| compound | symmetry | case | method | remark | defect formation enthalpy ΔHf [eV] |
|---|---|---|---|---|---|
| tetragonal AlIn2Sb3 | I-4m2 | neutral vacant In site, 30-atom cell, μi = μi(pure element) | DFT (PBE) | doubtful: it includes the strain energy of another functional's geometry | 1.69 |
| HfZr3O8 | I-42m | neutral Zr vacancy (site 1 of 2), 24-atom cell, from the pure elements | PET-OMat-S (machine-learned potential) | - | 16.02 |
| cubic TaKO3 | Pm-3m | neutral vacant Ta site, 35-atom cell, μi = μi(pure element) | DFT (r2SCAN) | - | 19.60 |
| orthorhombic Mo3TaS8 | Pmm2 | neutral vacant S site (site 1 of 4), 24-atom cell, μi = μi(pure element) | DFT-LDA | doubtful: it includes the strain energy of another functional's geometry | 3.99 |